Simulation summary

Within r2SCAN+rVV10, Cu2CdSiSe4 (space group Pmn21) (remark: without LO-TO splitting) is found to have a highest-frequency Γ mode without LO–TO splitting of 417 cm⁻¹.

Within r²SCAN, sodium orthosilicate (space group P1̄, no. 2) (remark: without LO-TO splitting) is found to have a highest-frequency Γ mode without LO–TO splitting of 940 cm⁻¹.

SrRa₂Br₆ (space group I4/mmm, no. 139) was studied in r2SCAN+rVV10 (remark: without LO-TO splitting), where its highest-frequency Γ mode without LO–TO splitting equals 137 cm⁻¹.

Within r²SCAN, potassium hexafluorotantalate (space group P4₂/mcm, no. 132) (remark: without LO-TO splitting) is found to have a highest-frequency Γ mode without LO–TO splitting of 693 cm⁻¹.

Within r2SCAN+rVV10, GaInZnSe₄ (space group I4̄, no. 82) (remark: without LO-TO splitting) is found to have a highest-frequency Γ mode without LO–TO splitting of 263 cm⁻¹.

Within r²SCAN, SnHg₂Se₄ (space group I4̄2m, no. 121) (remark: without LO-TO splitting) is found to have a highest-frequency Γ mode without LO–TO splitting of 230 cm⁻¹.

RbSO₄F (space group P1̄, no. 2) was studied in r2SCAN+rVV10 (remark: without LO-TO splitting), where its highest-frequency Γ mode without LO–TO splitting equals 1297 cm⁻¹.

Within r2SCAN+rVV10, KSnBr3 (space group R3c) (remark: without LO-TO splitting) is found to have a highest-frequency Γ mode without LO–TO splitting of 169 cm⁻¹.

Within r²SCAN, rubidium tetrafluoroborate (space group F4̄3m, no. 216) (remark: without LO-TO splitting) is found to have a highest-frequency Γ mode without LO–TO splitting of 1066 cm⁻¹.

Within r2SCAN+rVV10, CuMgSb (space group F4̄3m, no. 216) (remark: without LO-TO splitting) is found to have a highest-frequency Γ mode without LO–TO splitting of 246 cm⁻¹.

Within r2SCAN+rVV10, double perovskite AuAgCs₂Cl₆ (space group I4/mmm, no. 139) (remark: without LO-TO splitting) is found to have a highest-frequency Γ mode without LO–TO splitting of 325 cm⁻¹.

KHgScTe3 (space group Cmcm) was studied in r²SCAN (remark: without LO-TO splitting), where its highest-frequency Γ mode without LO–TO splitting equals 219 cm⁻¹.

Within r²SCAN, KNaSO4 (space group P3) (remark: without LO-TO splitting) is found to have a highest-frequency Γ mode without LO–TO splitting of 1210 cm⁻¹.

stibnite (Sb2S3) (space group Pnma) was studied in r²SCAN (remark: without LO-TO splitting), where its highest-frequency Γ mode without LO–TO splitting equals 347 cm⁻¹.

Zn₄NaAsTe₃ (space group P6₃mc, no. 186) was studied in r²SCAN (remark: without LO-TO splitting), where its highest-frequency Γ mode without LO–TO splitting equals 262 cm⁻¹.

TlICl (space group I4/mmm, no. 139) was studied in r2SCAN+rVV10 (remark: without LO-TO splitting), where its highest-frequency Γ mode without LO–TO splitting equals 188 cm⁻¹.

Within r²SCAN, MgSb₂O₄ (space group P4₂/mbc, no. 135) (remark: without LO-TO splitting) is found to have a highest-frequency Γ mode without LO–TO splitting of 751 cm⁻¹.

Within r2SCAN+rVV10, Mg(ClO2)2 (space group P21/c) (remark: without LO-TO splitting) is found to have a highest-frequency Γ mode without LO–TO splitting of 890 cm⁻¹.

Within r²SCAN, AuNaSe (space group Pmma, no. 51) (remark: without LO-TO splitting) is found to have a highest-frequency Γ mode without LO–TO splitting of 245 cm⁻¹.

Within r²SCAN, niobium dioxyfluoride (space group P4/mmm, no. 123) (remark: without LO-TO splitting) is found to have a highest-frequency Γ mode without LO–TO splitting of 465 cm⁻¹.

potassium hexafluorohafnate (space group Fm3̄m, no. 225) was studied in HSE06 (remark: without LO-TO splitting), where its highest-frequency Γ mode without LO–TO splitting equals 602 cm⁻¹.

Within r²SCAN, BiMg₄KAs₂ (space group P4/mmm, no. 123) (remark: without LO-TO splitting) is found to have a highest-frequency Γ mode without LO–TO splitting of 288 cm⁻¹.

Ti2O3(C2O4) (space group C2/m) was studied in r2SCAN+D4 (remark: without LO-TO splitting), where its highest-frequency Γ mode without LO–TO splitting equals 1710 cm⁻¹.

Within r²SCAN, Ba2NdAlO5 (space group P21) (remark: without LO-TO splitting) is found to have a highest-frequency Γ mode without LO–TO splitting of 752 cm⁻¹.

Within r²SCAN, Sr2BiSbO6 (space group P21/c) (remark: without LO-TO splitting) is found to have a highest-frequency Γ mode without LO–TO splitting of 668 cm⁻¹.

Within r2SCAN+rVV10, KI₂O₅F (space group P2₁, no. 4) (remark: without LO-TO splitting) is found to have a highest-frequency Γ mode without LO–TO splitting of 853 cm⁻¹.

Within HSE06+D3, ordered Sn₀.₅Si₀.₅ (space group P6₃mc, no. 186) (remark: without LO-TO splitting) is found to have a highest-frequency Γ mode without LO–TO splitting of 369 cm⁻¹.

MgBaHF₃ (space group Cmc2₁, no. 36) was studied in r2SCAN+rVV10 (remark: without LO-TO splitting), where its highest-frequency Γ mode without LO–TO splitting equals 1261 cm⁻¹.

sodium azide (space group C2/m, no. 12) was studied in r²SCAN (remark: without LO-TO splitting), where its highest-frequency Γ mode without LO–TO splitting equals 2189 cm⁻¹.

NaLiCu2O4 (space group P-1) was studied in PBEsol (remark: without LO-TO splitting), where its highest-frequency Γ mode without LO–TO splitting equals 654 cm⁻¹.

Within r²SCAN, Ga₃Na₃S₄ (space group C2/m, no. 12) (remark: without LO-TO splitting) is found to have a highest-frequency Γ mode without LO–TO splitting of 360 cm⁻¹.

Within r²SCAN, FeSeS (space group Pmn2₁, no. 31) (remark: without LO-TO splitting) is found to have a highest-frequency Γ mode without LO–TO splitting of 389 cm⁻¹.